Simulation summary

1T-zirconium diselenide by GGA-PBEsol -> ΔEf -1.35 eV atom⁻¹
hexagonal lanthanum bromide (P63/m, #176) by optB88-vdW -> ΔEf -2.10 eV atom⁻¹ [measured: formation enthalpy = -907.09 kJ/mol (298 K)]
rock-salt calcium oxide (Fm-3m, #225) by r2SCAN+D4 -> ΔEf -3.25 eV atom⁻¹ [measured: formation enthalpy = -635.5 kJ/mol (298.15 K)]
corundum-type V2O3 (R-3c) by GGA-PBE -> ΔEf -2.27 eV atom⁻¹ [measured: formation enthalpy = -1218.8 kJ/mol (hexagonal, 298 K)]
EuMg2Sb2 (P-3m1) by PBE0 -> ΔEf -0.92 eV atom⁻¹
SeO2 (P42/mbc) by revPBE+D3 -> ΔEf -0.64 eV atom⁻¹ [measured: formation enthalpy = -53.8 kcal/mol (298 K)]
AuCu3-type TmIn3 by rev-vdW-DF2 -> ΔEf -0.39 eV atom⁻¹
paraelectric antimony sulfoiodide (Pnma, #62) by GGA-PBE -> ΔEf -0.32 eV atom⁻¹ [measured: SbSI (phase not stated): formation enthalpy = -25.4 kcal/mol (vapour pressure measurement)]